Computed values

[RPBE on r²SCAN+rVV10 geometries] (001)-oriented SrRuO3/P4mm-PbTiO3/SrRuO3 heterostructure with RuO2-terminated electrodes under short-circuit boundary conditions, 17 cation planes thick, ending in PbO, cubic perovskite SrRuO3 strained to fit the film, abrupt single-domain model, with Ca in place of all the outermost cations at its top interface, polarized away from the top interface (remark: the same calculation in HSE06 missed its lab check; sensitive to spin; a band edge is near the Fermi level in r2SCAN+rVV10, so carriers may spill into the film): E_C − E_F at the interface that the polarisation points away from = 1.25 eV, Φ_n (P pointing toward the interface) = -0.03 eV, hole Schottky barrier height with polarization pointing away from the interface = 0.46 eV, p-type SBH (polarization into the interface) = 1.74 eV
[PBEsol with a finer k-mesh on r²SCAN+rVV10 geometries] slab of hexagonal wurtzite Zn0.67Mg0.33O(0001) in contact on both sides with the (0001) surface of short-circuited hafnium electrodes, 8 cation planes thick, ordered alloy with zigzag chains of the rarer cation, hcp Hf strained to fit the film, single domain (remark: the same calculation in HSE06 missed its lab check; an interface reacted; a band edge is near the Fermi level in r2SCAN+rVV10, so carriers may spill into the film): E_C − E_F at the interface that the polarisation points away from = -0.53 eV, Φ_n (P pointing toward the interface) = -0.45 eV, hole Schottky barrier height with polarization pointing away from the interface = 2.14 eV, p-type SBH (polarization into the interface) = 2.07 eV
[spin-polarized r²SCAN+rVV10 on geometries relaxed without spin] ferroelectric o-phase (Pca21) Hf0.5Zr0.5O2 (001) layer between two grounded Ti-terminated TiN (111) contacts, 8 cation planes thick, ordered alloy, rock-salt TiN strained to fit the film, abrupt single-domain model, polarization counted from cubic fluorite, with Mo in place of the metal of the electrode's first plane at its top interface, polarized toward the top interface (remark: the same calculation in HSE06 missed its lab check): E_C − E_F at the interface that the polarisation points away from = 0.96 eV, Φ_n (P pointing toward the interface) = 1.96 eV, hole Schottky barrier height with polarization pointing away from the interface = 3.67 eV, p-type SBH (polarization into the interface) = 2.67 eV
[RPBE on r²SCAN+rVV10 geometries] wurtzite-phase Al0.86B0.14N(0001) layer between two tungsten (111) contacts held at the same potential, 8 cation planes thick, ordered alloy with zigzag chains of the rarer cation, bcc W strained to fit the film, abrupt single-domain model (remark: the same calculation in HSE06 missed its lab check): E_C − E_F at the interface that the polarisation points away from = 2.61 eV, Φ_n (P pointing toward the interface) = 1.98 eV, hole Schottky barrier height with polarization pointing away from the interface = 1.87 eV, p-type SBH (polarization into the interface) = 2.50 eV